Simulation summary

| Compound | Space group | Functional | Result |
|---|---|---|---|
| Sb2SeSn4Te | Fmm2, orthorhombic | r2SCAN+rVV10 | CIELAB lightness L* 88; colour parameter a* -2; colour coordinate b* 0.00; colour coordinate C* (CIELAB) 2 |
| B2TaW | Amm2, orthorhombic | DFT (r2SCAN) | avg. Bader vol. (Ta) 11.8 Å³; avg. Bader vol. (W) 13.9 Å³; avg. Bader vol. (B) 8.7 Å³ |